Crystal & Symmetry & Case & Functional & Remark & Result \\
\hline
fluorinated hexagonal (wurtzite) ZnO(10-10) with a surface F density of 11.9 nm⁻² & - & Ta atom (in Cl4Ta; bonded to 4 Cl, and to O and F of the surface) of reacted TaCl5 (split into Cl4Ta (on F, O and Zn) and Cl (on Zn)), areal coverage of 0.75 per square nanometer & r2SCAN ΔSCF on r2SCAN+rVV10 geometries & not checked against measurements; the surface is metastable, as it has a lower form; other products may be lower; functionals disagree widely; less sure for a transition metal in a compound & initial-state contribution to the Ta 4f7/2 core-level shift relative to Ta bonded to 5 Cl in gas-phase TaCl5 1.28 eV \\
amorphous indium gallium oxide with an atomic In:Ga ratio of 1:5 & - & O atom (neighbours Ga at 1.87 Å (which has 5 O), Ga at 1.96 Å (5 O), Ga at 1.99 Å (5 O)), quenched structure 4, no defects, broadening of 1 eV, energy axis shifted so the ZnO peak matches experiment & LAK with a full core hole on r2SCAN geometries & not checked against measurements; a learned potential made the glass & O K-edge XAS peak cross-section (1st of 3 peaks) 1.27 Mb; O K-edge XANES peak height (absolute cross section, 2nd of 3 peaks) 0.83 Mb; O K-edge XANES peak cross-section (peak 3 of 3) 0.39 Mb \\
Nb_2 supported on β-Si3N4 (10-10) with 4.5 NH2 per nm² and 4.5 NH per nm² & - & non-reacted adsorption configuration & rev-vdW-DF2 & the same calculation in r2SCAN+rVV10 missed its lab check; may include a change of the surface itself; rests on an intact structure that is metastable against reacting with the surface; the flat form isn't level & energy of the non-flat (heaped or upright) geometry referenced to the flat-lying geometry -0.14 eV \\
Mo & Im-3m & ordered alloy with Ti on 1 of 16 Mo sites, Mo15Ti cell in Pm-3m, no net charge, uniaxial-stress tension in [100], other stress components zero & r²SCAN & - & strain energy at 1% tensile strain 1.8 meV/atom; strain energy at 2.5% tensile strain 11.2 meV/atom; strain energy at 5% tensile strain 42.7 meV/atom; strain energy at 7.5% tensile strain 91.0 meV/atom; strain energy at 10% tensile strain 152.0 meV/atom; strain energy at 12.5% tensile strain 220.8 meV/atom \\
antipolar orthorhombic Pbca Hf0.5Zr0.5O2 with a strontium cation fraction of 3.12% and a compensating oxygen-vacancy concentration of 1.56% of O sites & - & polar-phase (001) in-plane lattice, ε∥ = -1%, this phase in its lowest-energy epitaxial orientation, single quasirandom Zr16Hf15SrO63 supercell & HSE06 on r2SCAN+rVV10 geometries & not checked against measurements & calculated energy gap (counting any defect levels) 5.61 eV \\
zinc-blende CdS & F-43m & Bi on Cd's site & DD-RSH-CAM & - & no-phonon line energy for electron trapping by the defect in charge state +2 2.32 eV; relaxation energy for electron capture in charge state +2 0.43 eV; average phonon energy for electron capture in charge state +2 35 meV; lower bound on the Huang–Rhys factor S for electron capture in charge state +2 12.3; classical electron capture barrier for charge state +2 2.07 eV; luminescence band maximum for radiative capture of an electron by the defect with charge +2 1.89 eV \\
bare GaN(10-10) & - & ordered monolayer of the alcohol C8H18O (R-OH → RO* + H*, R = octyl, H* on a surface anion), 3.04 molecules per nm², 1 per cell & r2SCAN+rVV10 on rev-vdW-DF2 geometries & not checked against measurements & grafting energy per molecule from the vapour onto the ungrafted surface (favourable when negative) -3.22 eV \\
the aqueous cleavage of the Si-O bond of Si(OH)2F-OH by water (helped by H3PO4) & - & 3 further explicit waters, etchant at 1 mol/L, associative path & ωB97M-V/SMD//B3LYP-D4 & this method missed its lab check & electronic part (gas phase) of the Gibbs activation barrier at 25 °C -65.9 kJ/mol; solvation contribution to the Gibbs free energy of activation (implicit solvent, 25 °C) 46.8 kJ/mol; ZPE contribution to ΔG‡ at 25 °C 14.6 kJ/mol; thermal enthalpy contribution to the Gibbs free energy of activation at 25 °C -6.8 kJ/mol; contribution of the entropy of activation to ΔG‡ at 25 °C (−TΔS‡) 67.3 kJ/mol \\